DFT-LDA gives Al1 Mo3 Nb1 W1 (Cm) (remark: doubtful: it includes the strain energy of another functional's geometry) an energy relative to the composition-weighted average of Mo4WAl and Nb4WAl in their C2/m forms of -6.020 meV atom⁻¹.